Calculated properties

We ran DFT (PBEsol) on the Ru-Cu-Al compound RuCu2Al (#225) and found that its direction-averaged ρλ is 9.714 10⁻¹⁶ Ω m².

We ran DFT (PBEsol) on WC-type chromium monocarbide and found that its direction-averaged ρλ is 12.62 10⁻¹⁶ Ω m², its ρλ perpendicular to the c-axis is 15.02 10⁻¹⁶ Ω m², its c-axis resistivity–mean free path product is 9.570 10⁻¹⁶ Ω m², its ν_VRH is 0.212, its longitudinal wave velocity of the polycrystalline aggregate is 10.47 km s⁻¹ and its polycrystalline transverse sound velocity is 6.328 km s⁻¹.

When the Ru-Co compound Ru2Co (#164) is calculated with DFT (PBEsol), the direction-averaged ρλ is 5.727 10⁻¹⁶ Ω m², the ρλ perpendicular to the c-axis is 5.387 10⁻¹⁶ Ω m² and the c-axis resistivity–mean free path product is 6.553 10⁻¹⁶ Ω m².

We ran DFT (PBEsol) on NiPd (R-3m) (on the lattice of NiCu) and found that its direction-averaged ρλ is 3.918 10⁻¹⁶ Ω m², its ρλ perpendicular to the c-axis is 3.808 10⁻¹⁶ Ω m² and its c-axis resistivity–mean free path product is 4.159 10⁻¹⁶ Ω m².

We ran DFT (PBEsol) on the Co-Rh-Ni-Al compound CoRhNiAl3 (#156) and found that its direction-averaged ρλ is 9.598 10⁻¹⁶ Ω m², its ρλ perpendicular to the c-axis is 9.566 10⁻¹⁶ Ω m² and its c-axis resistivity–mean free path product is 9.663 10⁻¹⁶ Ω m².

We ran DFT (PBE) on Al2AsP (#166) and found that its direction-averaged ρλ is 14.26 10⁻¹⁶ Ω m², its ρλ perpendicular to the c-axis is 13.32 10⁻¹⁶ Ω m², its c-axis resistivity–mean free path product is 16.62 10⁻¹⁶ Ω m², its ν_VRH is 0.277, its longitudinal wave velocity of the polycrystalline aggregate is 6.392 km s⁻¹ and its polycrystalline transverse sound velocity is 3.553 km s⁻¹.

When the Ni-Rh-Co compound NiRhCo2 (#156) is calculated with DFT (PBEsol), the direction-averaged ρλ is 6.739 10⁻¹⁶ Ω m², the ρλ perpendicular to the c-axis is 5.834 10⁻¹⁶ Ω m² and the c-axis resistivity–mean free path product is 9.775 10⁻¹⁶ Ω m².

We ran PW91 on B2 MgAu (#221) and found that its direction-averaged ρλ is 8.823 10⁻¹⁶ Ω m² and its ν_VRH is 0.316.

When the Co-Ni-Cu compound CoNi2Cu2 (#139) is calculated with DFT (PBE), the direction-averaged ρλ is 7.330 10⁻¹⁶ Ω m², the ρλ perpendicular to the c-axis is 6.449 10⁻¹⁶ Ω m² and the c-axis resistivity–mean free path product is 10.09 10⁻¹⁶ Ω m².

We ran DFT (PBE) on ZrHfN2 (P4/mmm) and found that its direction-averaged ρλ is 6.618 10⁻¹⁶ Ω m², its ρλ perpendicular to the c-axis is 6.589 10⁻¹⁶ Ω m², its c-axis resistivity–mean free path product is 6.677 10⁻¹⁶ Ω m², its ν_VRH is 0.253, its longitudinal wave velocity of the polycrystalline aggregate is 6.687 km s⁻¹ and its polycrystalline transverse sound velocity is 3.843 km s⁻¹.

When the Ru-Co-Ni compound Ru2CoNi (#187) is calculated with DFT (PBEsol), the direction-averaged ρλ is 6.001 10⁻¹⁶ Ω m², the ρλ perpendicular to the c-axis is 5.070 10⁻¹⁶ Ω m² and the c-axis resistivity–mean free path product is 9.486 10⁻¹⁶ Ω m².

When the Fe-Ni compound Fe5Ni (#187) (fixed Ru5Ni cell) is calculated with DFT (PBE), the direction-averaged ρλ is 8.485 10⁻¹⁶ Ω m², the ρλ perpendicular to the c-axis is 7.855 10⁻¹⁶ Ω m² and the c-axis resistivity–mean free path product is 10.10 10⁻¹⁶ Ω m².

We ran PBE+D3(BJ) on VWS3Se (#156) and found that its direction-averaged ρλ is 45.68 10⁻¹⁶ Ω m², its ρλ perpendicular to the c-axis is 34.69 10⁻¹⁶ Ω m² and its c-axis resistivity–mean free path product is 124.8 10⁻¹⁶ Ω m².

When the Co-Al compound Co3Al (#164) is calculated with DFT (PBE) (remark: not the ground state), the direction-averaged ρλ is 7.362 10⁻¹⁶ Ω m², the ρλ perpendicular to the c-axis is 6.778 10⁻¹⁶ Ω m² and the c-axis resistivity–mean free path product is 8.896 10⁻¹⁶ Ω m².

We ran DFT (PBE) on CoIrAgCu (P3m1) and found that its direction-averaged ρλ is 8.158 10⁻¹⁶ Ω m², its ρλ perpendicular to the c-axis is 6.887 10⁻¹⁶ Ω m² and its c-axis resistivity–mean free path product is 12.93 10⁻¹⁶ Ω m².